r²SCAN predicts that the (Cl$_\text{S}$ + Ag$_\text{Zn}$) complex in zinc-blende SZn in F$\bar{4}$3m (charge state 0) (remark: such values missed their lab check, which had only other elements) has a mean initial-state S 2p binding energy shift of 3 atoms at 3.1 Å from the defect centre, relative to the pristine crystal of -0.41 eV, a mean initial-state Zn 2p binding energy shift of 3 atoms at 3.2 Å from the defect centre, relative to the pristine crystal of 0.28 eV, a mean initial-state S 2p binding energy shift of 2 atoms at 4.0 Å from the defect centre, relative to the pristine crystal of 0.10 eV, a mean initial-state Zn 2p binding energy shift of 3 atoms at 4.8 Å from the defect centre, relative to the pristine crystal of -0.17 eV and a mean initial-state S 2p binding energy shift of 3 atoms at 4.9 Å from the defect centre, relative to the pristine crystal of 0.13 eV.